formula  symmetry  theory  refractive index in the long-wavelength limit  optical dielectric constant  refractive index at 589 nm  long-wavelength Δn  double refraction for 589 nm light  constringence
Ga2O4Sn  Ama2  r2SCAN shifted to the HSE06 gap  1.95  3.79  2.01  0.072  0.084  20